Simulation summary

rev-vdW-DF2 with spin-orbit coupling predicts that a bilayer of H-WSTe (Te-W-S from the bottom) on H-WSTe (S-W-Te from the bottom) in AbA BcB stacking (stacking sequence read from the bottom up, capital letters denote anions) (remark: not checked against measurements) has a VB1–VB2 splitting at K of 51 meV and a difference in mean electrostatic potential at the atomic sites (upper layer minus lower) of -15.7 mV.